(101) surface of α-cristobalite SiO2 with 4.9 Q³ silanols per nm², reaction O-AlBr2* + H2O → O-AlBr(OH)* + HBr (co-reactant's ligand exchange; following O-H* + AlBr3 → O-AlBr2* + HBr; the grafted Al is bonded to one O and one OH of the surface), 1.63 nm² surface cell | HSE06-D3(BJ)//r²SCAN+rVV10 (remark: r2SCAN+rVV10 missed its lab check on barriers; a higher saddle may lie on the way; a lower path may exist; the products lie above the transition state; the saddle covers only part of the step) | activation energy Ea measured from the adsorbed state 1.22 eV | ΔETS (vs. separated reactants) 0.15 eV | overall Ea (max. rise from any state to a later state, incl. desorption) 1.71 eV